Q: What does r²SCAN give for Au on the Ga site (Au$_{\mathrm{Ga}}$) in monoclinic gallium sesquioxide (at the Ga site with 6 O neighbors (average distance 2.00 Å), spin moment 0 μB in the +2 charge state and 1 μB in the +1 charge state) (remark: such energies were too low in their lab check)?
A: The photon energy of vertical emission on electron capture at charge +2, if radiative is 1.21 eV.

Task: estimate the DD-r2SCAN result for Mn on Al's site in wurtzite AlN in P63mc (net spin 3 μB at charge +1 and 4 μB at charge 0) (remark: such values missed their lab check).
Answer: photon energy of vertical emission on electron capture at charge +1, if radiative 4.17 eV, vertical photoionization energy for electron emission from charge state 0 5.76 eV, vertical transition energy for radiative hole capture, initial charge state 0 0.88 eV and optical ionization energy (vertical) for hole detrapping from charge +1 2.47 eV

Task: estimate the HISS result for Pt on Ti's site in tetragonal SrTiO3 in I4/mcm (net spin 1 μB at charge +1 and 0 μB at charge 0) (remark: depends on the cell's size; may include a distortion of the host itself; such values missed their lab check).
Answer: photon energy of vertical emission on electron capture at charge +1, if radiative 2.32 eV and optical ionization energy (vertical) for hole detrapping from charge +1 1.73 eV

Task: estimate the DD-r2SCAN result for a complex of W on the In site and Sn on the In site (W$_{\mathrm{In}}$–Sn$_{\mathrm{In}}$) in indium gallium zinc oxide in P2/m, monoclinic (ordered cation sublattice, on the In site of 6 O neighbours (2.19 Å mean bond length) and the In site of 6 O neighbours (2.19 Å mean bond length), net spin 1 μB at +3, 2 μB at +2, in a metastable state at +3) (remark: the pair isn't bound at some charges; such values missed their lab check).
Answer: photon energy of vertical emission on electron capture at charge +3, if radiative 0.33 eV, vertical photoionization energy for electron emission from charge state +2 2.47 eV, vertical transition energy for radiative hole capture, initial charge state +2 1.61 eV and optical ionization energy (vertical) for hole detrapping from charge +3 3.75 eV

Q: What does HSE give for a complex of Li on the Ga site and B on the Ga site (Li$_{\mathrm{Ga}}$–B$_{\mathrm{Ga}}$) in gallium mononitride (total spin moment of 1 μB in the +1 charge state and 0 μB in the 0 charge state, with a metastable structure in the 0 charge state) (remark: the same atoms are lower as another defect; such energies were too low in their lab check)?
A: The photon energy of vertical emission on electron capture at charge +1, if radiative is 0.57 eV, the vertical photoionization energy for electron emission from charge state 0 is 2.91 eV, the vertical transition energy for radiative hole capture, initial charge state 0 is 0.30 eV and the optical ionization energy (vertical) for hole detrapping from charge +1 is 2.65 eV.

Q: What does HISS give for a complex of a substitutional N dopant and a substitutional Ge dopant (N$_{\mathrm{Si}}$–Ge$_{\mathrm{Si}}$) in elemental silicon (net magnetization 0 μB (q = +1), 1 μB (q = 0)) (remark: such values missed their lab check)?
A: The photon energy of vertical emission on electron capture at charge +1, if radiative is 0.40 eV, the vertical photoionization energy for electron emission from charge state 0 is 1.26 eV, the vertical transition energy for radiative hole capture, initial charge state 0 is 0.16 eV and the optical ionization energy (vertical) for hole detrapping from charge +1 is 1.03 eV.

Task: estimate the DD-r2SCAN result for N on the O site (N$_{\mathrm{O}}$) in zircon-type ZrSiO$_{4}$ (net magnetization 1 μB (q = +4), 2 μB (q = +3)) (remark: it has rearranged away from the named sites; the same atoms are lower as another defect; one charge is never the lowest (negative U); such values missed their lab check).
Answer: photon energy of vertical emission on electron capture at charge +4, if radiative 3.71 eV and optical ionization energy (vertical) for hole detrapping from charge +4 3.97 eV

Q: What does DD-r2SCAN give for a complex of Si on the Hf site and C on the O site (Si$_{\mathrm{Hf}}$–C$_{\mathrm{O}}$) in baddeleyite-type hafnium(IV) oxide (at the O site with 4 Hf neighbors (average distance 2.20 Å), spin moment 1 μB in the -1 charge state and 0 μB in the -2 charge state) (remark: one charge is never the lowest (negative U); such values missed their lab check)?
A: The photon energy of vertical emission on electron capture at charge -1, if radiative is 1.53 eV and the vertical photoionization energy for electron emission from charge state -2 is 3.75 eV.

Q: What does r²SCAN give for Pt on the Si site (Pt$_{\mathrm{Si}}$) in 3C-carborundum in F$\bar{4}$3m, cubic (net magnetization 1 μB (q = +1), 2 μB (q = 0)) (remark: the spin is unsure; such energies were too low in their lab check)?
A: The photon energy of vertical emission on electron capture at charge +1, if radiative is 0.54 eV, the vertical photoionization energy for electron emission from charge state 0 is 1.06 eV, the vertical transition energy for radiative hole capture, initial charge state 0 is 0.67 eV and the optical ionization energy (vertical) for hole detrapping from charge +1 is 1.19 eV.

Task: estimate the DD-r2SCAN result for Os on the Mg site (Os$_{\mathrm{Mg}}$) in magnesium monoxide (net magnetization 1 μB (q = +1), 0 μB (q = 0)) (remark: such values missed their lab check).
Answer: photon energy of vertical emission on electron capture at charge +1, if radiative 2.71 eV, vertical photoionization energy for electron emission from charge state 0 5.21 eV, vertical transition energy for radiative hole capture, initial charge state 0 3.41 eV and optical ionization energy (vertical) for hole detrapping from charge +1 5.92 eV

Task: estimate the HSE result for Ti on In's site next to a vacancy of In in bixbyite In2O3 in Ia-3 (on the In site with 6 O neighbours at a mean 2.18 Å and the In site with 6 O neighbours at a mean 2.19 Å, net spin 2 μB at charge +2 and 1 μB at charge +1) (remark: the same atoms are lower as another defect; such energies were too low in their lab check).
Answer: photon energy of vertical emission on electron capture at charge +2, if radiative 0.97 eV

Task: estimate the HSE result for the Pt interstitial (Pt$_{\mathrm{i}}$) in gallium monoarsenide (net magnetization 1 μB (q = +1), 0 μB (q = 0)) (remark: such energies were too low in their lab check).
Answer: photon energy of vertical emission on electron capture at charge +1, if radiative 0.86 eV and optical ionization energy (vertical) for hole detrapping from charge +1 0.49 eV

Task: estimate the DD-r2SCAN result for Ge on the Hf site (Ge$_{\mathrm{Hf}}$) in hafnium zirconate in Pc, monoclinic (net magnetization 1 μB (q = -1), 0 μB (q = -2)) (remark: one charge is never the lowest (negative U); the host also self-traps holes; such values missed their lab check).
Answer: vertical transition energy for radiative hole capture, initial charge state -2 2.78 eV and optical ionization energy (vertical) for hole detrapping from charge -1 5.39 eV

Q: What does DD-r2SCAN give for a complex of the O vacancy and C on the Si site (V$_{\mathrm{O}}$–C$_{\mathrm{Si}}$) in alpha-quartz silicon(IV) oxide in P3$_{2}$21, trigonal (total spin moment of 1 μB in the +1 charge state and 0 μB in the 0 charge state, with a metastable structure in the +1 charge state) (remark: one charge is never the lowest (negative U); such values missed their lab check)?
A: The photon energy of vertical emission on electron capture at charge +1, if radiative is 2.25 eV, the vertical photoionization energy for electron emission from charge state 0 is 9.36 eV, the vertical transition energy for radiative hole capture, initial charge state 0 is 1.22 eV and the optical ionization energy (vertical) for hole detrapping from charge +1 is 8.33 eV.

Q: What does HSE give for Na on Al's site in alpha-Al2O3 in R-3c (net spin 1 μB at charge -1 and 0 μB at charge -2) (remark: such energies were too low in their lab check)?
A: The photon energy of vertical emission on electron capture at charge -1, if radiative is 4.99 eV, the vertical photoionization energy for electron emission from charge state -2 is 7.62 eV, the vertical transition energy for radiative hole capture, initial charge state -2 is 0.49 eV and the optical ionization energy (vertical) for hole detrapping from charge -1 is 3.13 eV.

Task: estimate the r²SCAN result for the O vacancy (V$_{\mathrm{O}}$) in rhombohedral lanthanum aluminium oxide in R$\bar{3}$c, rhombohedral (net magnetization 0 μB (q = +2), 1 μB (q = +1)) (remark: such energies were too low in their lab check).
Answer: photon energy of vertical emission on electron capture at charge +2, if radiative 0.49 eV, vertical photoionization energy for electron emission from charge state +1 2.79 eV, vertical transition energy for radiative hole capture, initial charge state +1 1.60 eV and optical ionization energy (vertical) for hole detrapping from charge +2 3.90 eV

Task: estimate the HSE result for Ge on the Zn site (Ge$_{\mathrm{Zn}}$) in zinc telluride (net magnetization 0 μB (q = +2), 1 μB (q = +1)) (remark: such energies were too low in their lab check).
Answer: photon energy of vertical emission on electron capture at charge +2, if radiative 1.37 eV, vertical photoionization energy for electron emission from charge state +1 2.01 eV, vertical transition energy for radiative hole capture, initial charge state +1 0.23 eV and optical ionization energy (vertical) for hole detrapping from charge +2 0.87 eV

Task: estimate the r²SCAN result for a complex of C on the Si site and B on the Si site (C$_{\mathrm{Si}}$–B$_{\mathrm{Si}}$) in β-trisilicon tetranitride in P6$_{3}$/m, hexagonal (total spin moment of 1 μB in the 0 charge state and 0 μB in the -1 charge state, with a metastable structure in the -1 charge state) (remark: the pair isn't bound at some charges; such energies were too low in their lab check).
Answer: photon energy of vertical emission on electron capture at charge 0, if radiative 3.02 eV and optical ionization energy (vertical) for hole detrapping from charge 0 1.96 eV

Task: estimate the HISS result for Zn on C's site in C in Fd-3m (net spin 2 μB at charge 0 and 1 μB at charge -1) (remark: the spin is unsure; such values missed their lab check).
Answer: photon energy of vertical emission on electron capture at charge 0, if radiative 3.63 eV, vertical photoionization energy for electron emission from charge state -1 4.00 eV, vertical transition energy for radiative hole capture, initial charge state -1 2.02 eV and optical ionization energy (vertical) for hole detrapping from charge 0 2.39 eV

Q: What does r²SCAN give for the C interstitial (C$_{\mathrm{i}}$) in m-zirconium(IV) oxide (total spin moment of 1 μB in the -1 charge state and 0 μB in the -2 charge state, with a metastable structure in the -2 charge state) (remark: one charge is never the lowest (negative U); such energies were too low in their lab check)?
A: The photon energy of vertical emission on electron capture at charge -1, if radiative is 0.10 eV and the vertical photoionization energy for electron emission from charge state -2 is 2.29 eV.

Task: estimate the DD-r2SCAN result for Pb on the Zn site (Pb$_{\mathrm{Zn}}$) in zinc monoselenide (net magnetization 1 μB (q = +1), 0 μB (q = 0)) (remark: such values missed their lab check).
Answer: photon energy of vertical emission on electron capture at charge +1, if radiative 1.42 eV, vertical photoionization energy for electron emission from charge state 0 2.07 eV, vertical transition energy for radiative hole capture, initial charge state 0 0.74 eV and optical ionization energy (vertical) for hole detrapping from charge +1 1.38 eV